First-principles data

Compound & Symmetry & Theory & Remark & Density of electronic states g(E) within roughly 0.2 eV on either side of the Fermi level [states/eV per atom] \\
\hline
L11 NiCu & R$\bar{3}$m & WC & doubtful & 0.845 \\